Calculated properties

| Formula | Space group | Functional | Result |
|---|---|---|---|
| Be4C4LaLi | P4/mmm | r²SCAN | volume 9.0 Å³/atom |
| K4OSb2Sr2 | I4/mmm | r2SCAN+rVV10 | net magnetic moment 0.00 μB/atom |